Calculated properties

HISS predicts that interstitial H near the Al2O3/Ge(001) interface (0.3 Å into the Ge from interface 2, the lower (001) face of Ge against Al2O3, bonded to 1 O at charge +1, bonded to 1 O at charge -1, Fermi level at the VBM of Ge, against H2 molecules) (remark: one site in one model; the H stays a proton, with its electrons on the stack's own atoms; its depth differs with its charge; not checked against measurements) has a formation energy of the -1 charge state of 0.39 eV.
r2SCAN gives a Ge-on-La substitution neighboring an Al-on-La substitution in hexagonal lanthanum(III) oxide (space group P-3m1) (charge -1, C1 but nearly Cs symmetry, local vibrational mode: the 3rd highest of 4, mainly a stretch of O-Al) (remark: its lab check passed, but had no case like this) a harmonic vibrational wavenumber of 652 1/cm.
r2SCAN+rVV10 predicts that a Br atom (bonded to Br) of intact adsorbed Br2 on pristine α-Al2O3(0001) (coverage 0.73 per nm²) has a bonded Br–Br distance of 2.36 Å and a Δz above the uppermost heavy atom of the adsorbate-free surface of 4.5 Å.
transition-state theory on r2SCAN+rVV10 predicts that the reaction OH* + EtOH → OEt* + H2O (surface group's replacement) on hydroxylated β-Ga2O3(010), with 5.8 terminal OH and 5.8 bridging OH per nm² (1.37 nm² cell) (remark: not checked against measurements; the barrier may be largely the molecule's release from another site; the products lie above the transition state) has a log10 of the gas-surface reaction rate in s⁻¹ per free site at a reactant gas pressure of 1 Torr and 200 °C of 4.9, a log10 of the gas-surface reaction rate in s⁻¹ per free site at a reactant gas pressure of 1 Torr and 300 °C of 4.2, a log10 of the gas-surface reaction rate in s⁻¹ per free site at a reactant gas pressure of 1 Torr and 400 °C of 3.7, a log10 of the rate constant in s⁻¹ from the adsorbed state at 100 °C of 4.3, a log10 of the rate constant in s⁻¹ from the adsorbed state at 200 °C of 6.1 and a log10 of the rate constant in s⁻¹ from the adsorbed state at 300 °C of 7.3.
HSE06-D3(BJ)//r2SCAN+rVV10 predicts that the etch step CHF3(g) → CHF2 (on 1 P) + F (on 1 In) (CHF3 breaking its C-F bond) on adsorbate-free InP(110) (1.47 nm² cell) (remark: not checked against measurements) has an activation energy from the adsorbed state of 1.49 eV, a TS energy relative to separated reactants of 1.17 eV, an Eb,rev of 1.87 eV and an overall barrier (largest rise from any state to a later one) of 1.49 eV.
DD-r2SCAN predicts that a Rh-on-Zn substitution in wurtzite zinc(II) oxide (in its lowest form at each charge) (remark: not checked against measurements) has a relaxation volume ΔV_rel of the 0 charge state of 5.8 Å3, a rate of change of formation energy with (001) in-plane biaxial tensile strain at charge 0 of -61 meV/% and a dE_f/dε (uniaxial stress ∥ [100], tensile ε > 0, q = 0) of -17 meV/%.
rev-vdW-DF2 gives SiH3SiH2SiH2 on tetragonal MoSi2(112), Si-terminated, precovered with (CH3)3CN (2.4 nm⁻²) (1.65 nm² cell) a minimum Si(ads)-Si(surf) bond distance of 2.42 Å, a d_Si–H of the adsorbed species of 1.50 Å and a longest silicon-silicon bond length in the adsorbate of 2.37 Å.
binary-encounter-Bethe (BEB) theory on G0W0 levels//ωB97X-D3(BJ) gives gaseous VO(OMe)3 (name: trimethoxooxovanadium) (remark: not checked against measurements) a peak electron-impact TICS of 19.6 Å² and an electron energy at the ionization cross section maximum of 86 eV.
LAK on r2SCAN geometries gives a Zn atom (bonded to 4 O; 2.17 Å from the defect) at an O vacancy holding one H (charge +1; as H on metal; the missing O was bonded to 4 Zn; nearest metals Zn at 1.9 Å, Zn at 2.0 Å, Zn at 2.2 Å, Zn at 2.3 Å and Zn at 2.7 Å) in indium zinc oxide (amorphous, 1 In per 5 Zn) (remark: such values missed their lab check; a learned potential made the glass; the sign means little, as η is near 1) a ⁶⁷Zn NMR quadrupolar coupling parameter C_Q of 14.9 MHz.
DD-r2SCAN predicts that Ir on Ga's site in zinc-blende GaP (space group F-43m) (net spin 3 μB at charge -1 and 2 μB at charge -2) (remark: the spin is unsure; such barriers missed their lab check, and real ones can be far lower) has an electron capture barrier from Marcus theory (initial charge state -1) of 0.10 eV.
r2SCAN gives a free-standing [001] nanowire (d = 1.51 nm) of NiSi (nickel monosilicide) (space group Pnma) (84 atoms per repeat, as Ni42Si42) (remark: this method missed its lab check on elements' work functions; partly reconstructed from the ideal cut) an electron work function of 4.63 eV.
RPBE//r2SCAN+rVV10 gives the reaction Hf(NH3)2* + 4 F* → Hf vacancy + HfF4(NH3)2(g) at a top Hf atom (originally bonded to 6 F) on non-crystalline HfOF2 (1.39 nm² cell) (remark: not checked against measurements; a state may be metastable; one site of one small amorphous model) an energy required for desorption of the etch product of 0.77 eV.
DD-PBE0 on HSE06 geometries gives a S-on-O substitution in HfZrO4 (HZO) (space group Pc) (polar orthorhombic phase, Hf and Zr in alternate (001) planes, charge -1, spin 1/2, on the O site with 1 Hf and 2 Zr at a mean 2.11 Å, about C1 symmetry) a total spin-up minus spin-down population of the Hf atoms of 0.10 electrons, a total spin-up minus spin-down population of the O atoms of 0.28 electrons, a total spin-up minus spin-down population of the S atoms of 0.01 electrons and a total spin-up minus spin-down population of the Zr atoms of 0.61 electrons.
transition-state theory on RPBE with r2SCAN+rVV10's prefactor gives a Ni adatom on Cu(110) (remark: the same calculation in r2SCAN+rVV10 missed its lab check on barriers) an adatom hop rate per path along the second-easiest diffusion direction at 25 °C of 1.9e-12 s⁻¹, an adatom hop rate per path along the second-easiest diffusion direction at 100 °C of 1.5e-07 s⁻¹, an adatom hop rate per path along the second-easiest diffusion direction at 250 °C of 0.056 s⁻¹ and an adatom hop rate per path along the second-easiest diffusion direction at 400 °C of 69 s⁻¹.
PBEsol ΔSCF on r2SCAN+rVV10 geometries gives a surface Hf atom (bonded to 6 O; 1.7 Å below the adsorbate-free surface's top heavy atom) beside reacted O3 (split into HO2 (with H from the slab, on Hf) and H2NO (with NH2 from the slab, with no bond to the surface)) on aminated (001)-oriented monoclinic HfO2 with surface densities of 3.8 nm⁻² for bridging NH2 and 3.8 nm⁻² for bridging OH (coverage 0.95 per nm²) (remark: its lab check passed, but had no case like this; the surface is metastable, as it has a lower form; its calibration, in a metal, may not carry over; other products may be lower; less sure for a transition metal in a compound) a Hf 4f7/2 binding energy (referenced to the vacuum level of the adsorbate-free surface, calibrated to one measured line) of 20.46 eV.
r2SCAN on HSE06 geometries gives a C-on-Si antisite defect neighboring an Al-on-Si substitution in 3C-silicon carbide (3C polytype, charge 0, spin 1/2, about Cs symmetry, nucleus: C with 1 C at 1.59 Å, 2 Si at 1.94 Å and 1 Al at 2.19 Å, with the most spin) (remark: in a test radical the isotropic part was over 25% off the all-electron value) an A_iso(¹³C) of 68.9 MHz and an anisotropic ¹³C HFC A_aniso (A∥ = A_iso + 2A_aniso) of 38.9 MHz.
RPBE//rev-vdW-DF2 gives the reaction Al(CH3)3* → Al(CH3)2* + CH3* on Al-terminated RuAl(100) precovered with 14.9 F per nm² (1.07 nm² cell) (remark: the surface itself rearranges) a forward activation barrier from the adsorbed reactant of 0.94 eV and a reverse reaction barrier with respect to separately adsorbed products of 1.15 eV.
LAK with a full core hole on r2SCAN geometries predicts that an O atom (of a hydroxyl; neighbours Ga at 1.85 Å (which has 4 O), In at 2.16 Å (5 O); H at 0.990 Å; 0.99 Å from the defect) at interstitial H (charge +1; as a hydroxyl; nearest metals Ga at 2.4 Å, Ga at 2.6 Å, In at 2.8 Å, Zn at 3.1 Å and In at 3.3 Å) in amorphous In-Ga-Zn oxide (In:Ga:Zn = 1:1:2) (remark: such values missed their lab check; a learned potential made the glass) has an O K-edge XAS onset shift vs. the same atom in the defect-free structure of 2.48 eV and a shift of the intensity-weighted mean energy of the O K-edge absorption vs. the same atom with the defect absent of 0.80 eV.
transition-state theory on RPBE predicts that a V adatom on Fe(100) (remark: the same calculation in r2SCAN+rVV10 missed its lab check on barriers; functionals disagree on its spin; the prefactor is assumed, and may be tenfold off) has a surface exchange rate per path for the adatom at 25 °C of 0.44 s⁻¹, a surface exchange rate per path for the adatom at 100 °C of 160 s⁻¹, a surface exchange rate per path for the adatom at 250 °C of 140000 s⁻¹ and a surface exchange rate per path for the adatom at 400 °C of 6e+06 s⁻¹.
RPBE//rev-vdW-DF2 gives the reaction RhCl(CO)2* → Rh(CO)2* + Cl* on Rh(211) precovered with 7.5 CH3 per nm² (1.07 nm² cell) (remark: the layer rearranges into a higher form than its reference, and a lower one may exist; the barrier may be too high, as the path starts above the reactants' lowest state; the saddle has no imaginary mode on a rigid slab; the reactant is unbound in this method, so this means little) a forward activation barrier from the adsorbed reactant of 0.23 eV.
HSE06+rVV10 on r2SCAN+rVV10 geometries gives one V atom on free-standing monolayer 1H-MoSe2 with one Mo vacancy (remark: not checked against measurements; leaving the opening costs more) an energy barrier for passing through the monolayer from its lowest-energy site of 5.53 eV.
RPBE//rev-vdW-DF2 gives an adlayer of atomic F on Ir(100) (1.19 nm² cell) an integral formation energy per adsorbate at 0.8 nm⁻², referred to gaseous F2 of -2.38 eV, an integral formation energy per adsorbate at 2.5 nm⁻², referred to gaseous F2 of -2.40 eV, an integral formation energy per adsorbate at 5.0 nm⁻², referred to gaseous F2 of -2.37 eV, an integral formation energy per adsorbate at 7.6 nm⁻², referred to gaseous F2 of -2.32 eV, an integral formation energy per adsorbate at 10.1 nm⁻², referred to gaseous F2 of -2.21 eV and an integral formation energy per adsorbate at 13.4 nm⁻², referred to gaseous F2 of -2.16 eV.
PBEsol predicts that the band of the antisymmetric C-H stretch of CH3 bonded to N (the higher in wavenumber of 2 such; 3 modes per cell) at the reacting site after the step C-H* + Hf(NMe2)4 → C-Hf(NMe2)3* + HNMe2 on diamond(111), with one H on each top C atom (0.9 nm² cell) (remark: not checked against measurements; the product may have lower forms; rough, from few k-points) has an infrared band strength per cell, summed over the two in-plane axes of 50 km/mol.
optB88-vdW//rev-vdW-DF2 predicts that the reaction NiO(tmeda)* → NiO* + tmeda* on Ni(111) (tmeda: tetramethylethylenediamine) (remark: the same calculation in rev-vdW-DF2 missed its lab check; the saddle has no imaginary mode on a rigid slab; DFT didn't follow the whole path) has a forward activation barrier from the adsorbed reactant of 1.59 eV.